{"formula": "TiMnFe4", "sg": "F-43m", "case": "+2.25% shear strain between [001] and [110]", "xc": "PBEsol", "electronic DOS in a window of about ±0.2 eV centered on the Fermi energy [states/eV per atom]": 0.852, "spin polarization P close to the Fermi level [%]": 16.28, "highest spin magnetic moment among all atomic sites [μ_B]": 3.184, "E_strain [meV/atom]": 2.133, "τ [GPa]": 2.522}
{"formula": "TaNb2Mo3", "sg": "P2/m", "case": "-1.5% biaxial strain in the (001) plane", "xc": "PET-MAD-S 1.6 (machine-learned potential)", "atomic volume [Å^3/atom]": 16.6}
{"formula": "RhCo3", "sg": "Imm2", "xc": "r2SCAN", "atomic volume [Å^3/atom]": 11.7}
{"formula": "Mo2IrO6", "sg": "P-3m1", "xc": "PBEsol", "remark": "not the ground state", "atomic volume [Å^3/atom]": 9.8}